Simulation summary

compound, system, method, remark, "binding energy of Se relative to a free Se atom (positive if bound), charge state +2 before and after binding [eV]", "binding energy of Se relative to a free Se atom (positive if bound), Fermi level at the VBM of amorphous InGaZnO₄ [eV]", "E_b(Se) at E_F = midgap of a-InGaZnO₄ (vs. free Se atom, E_b > 0 means bound) [eV]"
"oxygen vacancy with incorporated selenium near the interface of amorphous SiO₂ on amorphous InGaZnO₄, model 2", 1.2 Å into the amorphous InGaZnO4 from interface 1, r2SCAN, one site in one model; the defect moves or rebonds away from this site; a nearby site is lower; a lower structure may be missing; its depth differs with its charge; not checked against measurements, 2.34, 2.34, 2.34